## a free-standing (011) film of 8 cation layers cut from monoclinic (P21/c) Hf0.5Zr0.5O2, Hf and Zr in alternate planes, with 3 × (O replaced by 2 F) on each face per 38 Å² cell
r2SCAN+rVV10 results
remark: the same calculation in HSE06 missed its lab check; the k-mesh can miss a band edge
E_vac − E_VBM(bulk) averaged over both surfaces: 9.75 eV